{"compound": "Zr2Hf2CoIrSi4", "space_group": "C222", "method": "HSE12s", "volume per atom [Å^3/atom]": 17}
{"compound": "LiNbO3-type zinc metagermanate", "system": "+3.6% shear, axes [1-100] and [11-20]", "method": "DFT-PBEsol", "frequency of the lowest Γ-point optical mode (negative values denote imaginary frequencies) [cm-1]": 122.8, "mean high-frequency relative permittivity": 4.855, "n∞ (orientational average)": 2.203}